| Crystal | System | Theory | Remark | Quadrupole coupling C_Q of ¹⁷O [MHz] |
|---|---|---|---|---|
| low-density a-InGaZnO₄ (ρ = 4.75 g/cm³) | O atom (bonded to 1 In, 1 Ga and 1 Zn; 3.34 Å from the defect) at interstitial H (charge -1; as a hydroxyl; nearest metals In at 2.7 Å, In at 2.8 Å, In at 2.8 Å, Ga at 2.8 Å and Ga at 2.9 Å) | HSE06 on r2SCAN geometries | such values missed their lab check; a learned potential made the glass; it may ionize in a larger cell; metals trap two of the electrons, and in HSE06 such forms are almost never as stable as charge +1; includes a lasting rearrangement of the glass | 3.16 |